Ge4 Pt2 Ta3 Zr1 (Cm, #8) / vdW-DF3-opt2 (remark: doubtful: the cell and its end members may not have kept one structure) / energy relative to the composition-weighted average of Zr2PtGe2 and Ta2PtGe2 in their C2/m forms 14.79 meV atom⁻¹